Computed values

triclinic C6H14AuN4O12 (P-1) was studied in HSE06+D3(BJ) (remark: doubtful: it includes the strain energy of another functional's geometry), where its heat of formation equals -0.76 eV atom⁻¹. triclinic C10Br22 (P-1) was studied in r2SCAN+D3(BJ) (remark: doubtful: the cells may differ in a second way, such as a distortion that only some of them made, so their differences needn't come from the stated change), where its heat of formation equals 0.16 eV atom⁻¹. Within SCAN, tetragonal CaPd5AlGa (I4mm) (remark: doubtful: it includes the strain energy of another functional's geometry) is found to have a heat of formation of -0.79 eV atom⁻¹. tetragonal Pb3CdSe4 (P4/mmm) was studied in PBEsol, where its heat of formation equals -0.49 eV atom⁻¹. triclinic C8H6F4 (P-1) was studied in rVV10, where its heat of formation equals -0.56 eV atom⁻¹. Within r2SCAN, hexagonal MgZnGe (P63/mmc) is found to have a heat of formation of -0.07 eV atom⁻¹. triclinic ZnAs2F12 (P-1) was studied in PET-MAD-S 1.6+D3(BJ) (machine-learned potential), where its heat of formation equals -2.36 eV atom⁻¹. Within WC, orthorhombic HfSiGe2 (Amm2) is found to have a heat of formation of 0.24 eV atom⁻¹. tetragonal Yb4SiSe3 (I4/mmm) was studied in PBEsol (remark: doubtful), where its heat of formation equals -1.55 eV atom⁻¹. Nb6CoPt (Pm-3) was studied in r2SCAN, where its heat of formation equals -0.26 eV atom⁻¹. orthorhombic CoC4N2H4I2 (Cmmm) was studied in rVV10, where its heat of formation equals -0.16 eV atom⁻¹. cubic ReNi7 (Fm-3m) was studied in HSE06 (remark: doubtful: it includes the strain energy of another functional's geometry), where its heat of formation equals 0.10 eV atom⁻¹. Within r2SCAN, trigonal Ni3RhPt2 (P3m1) is found to have a heat of formation of 0.07 eV atom⁻¹. Within HSE06, Pd2Li13 (P-1) (remark: doubtful: it includes the strain energy of another functional's geometry) is found to have a heat of formation of -0.18 eV atom⁻¹. Within revTPSS, Sn4Se3S (C2) (remark: doubtful: it includes the strain energy of another functional's geometry) is found to have a heat of formation of -0.34 eV atom⁻¹. Within MACE-MPA-0 (machine-learned potential), BaCuTeO6 (P-31m) is found to have a heat of formation of -1.24 eV atom⁻¹. orthorhombic Mo2PtCo5 (Amm2) was studied in revTPSS (remark: doubtful: it includes the strain energy of another functional's geometry), where its heat of formation equals -0.06 eV atom⁻¹. Within MACE-MPA-0 (machine-learned potential), MgIr2Se6 (Cmmm) is found to have a heat of formation of -0.16 eV atom⁻¹. Within r2SCAN, monoclinic NaCrHfTe4 (Cm) is found to have a heat of formation of -0.84 eV atom⁻¹. tetragonal Sn2SO5 (P-421c) was studied in HSE06, where its heat of formation equals -1.37 eV atom⁻¹. cubic TaTi2 (Fd-3m) was studied in SCAN (remark: doubtful: it includes the strain energy of another functional's geometry), where its heat of formation equals 0.21 eV atom⁻¹. Within r2SCAN, trigonal ordered GaP0.5Sb0.5 (P3m1) (P3m1 configuration, 12% heteroatomic pairs) is found to have a heat of formation of -0.28 eV atom⁻¹. monoclinic C18H10Cl2N2O4 (P21/c) was studied in optB86b-vdW (remark: doubtful: it includes the strain energy of another functional's geometry), where its heat of formation equals -0.20 eV atom⁻¹. Within MS-B86bl, hexagonal HfRuGe (P-6m2) is found to have a heat of formation of -0.62 eV atom⁻¹.